Simulation summary

ordered Ba0.75Sr0.25Mg2 (P3m1, No. 156), Ca_Ba defect (next to 3 Ba, 12 Mg and 1 Sr), 1 out of 9 by r2SCAN+SOC => density of states N(E) averaged over approximately EF ± 0.4 eV 0.736 states/eV per atom
In2O3 (R-3, No. 148), (11-20) face, d_slab = 11.1 Å by HSE03 => calculated VBM–CBM gap 2.2 eV; vs measured: bulk In2O3 (bixbyite): band gap = 2.7 eV (approximate, at zone centre, ARPES)
Y4InSe2S (I4/mmm) by DFT-HSE06 => formation energy per atom -1.7 eV atom⁻¹
Na2LiCoH6 (Fm-3m) by SevenNet-l3i5 (machine-learned potential) => longitudinal sound speed in the polycrystalline material 6.925 km s⁻¹, polycrystalline transverse sound velocity 3.995 km s⁻¹, θD from the mean sound velocity 640.7 K
CaV2O6 (C2/c, No. 15) by DFT-HSE06 => formation energy per atom -2.7 eV atom⁻¹; vs measured: CaV2O6 (C2/m): formation enthalpy = -2329.3 kJ/mol, or -2.6824 eV/atom (single crystal, 298 K)
Cs2MnF5 (P4/mmm, No. 123), Zn_Mn defect, 1 out of 4 by r2SCAN50 (remark: not the ground state) => calculated width of the largest electronic gap close to EF 7.449 eV, calculated electronic gap between occupied and empty levels 7.449 eV, net μ_spin per cell 11 μ_B, largest on-site spin moment 3.516 μ_B
Pt6Ni5P (Immm, No. 71), (001) face, d_slab = 5.7 Å by HSE12s => calculated VBM–CBM gap 0.0 eV
YbZn11 (I4_1/amd, No. 141) by r2SCAN+SOC => density of states N(E) averaged over approximately EF ± 0.4 eV 0.857 states/eV per atom